Computed values

Formula  Method  Remark  Ec − EF at the interface [eV]  EF − Ev at the interface [eV]
PtBi2 on diamond(001)  r2SCAN with HSE06 band edges  this method failed its lab check  4.25  1.04
tetragonal Ba4As2O(001) with a rhombohedral PdCoO2(01-15) overlayer  r2SCAN+rVV10 with HSE06 band edges  this method failed a lab check: a barrier's change between two metals on one substrate  1.07  0.07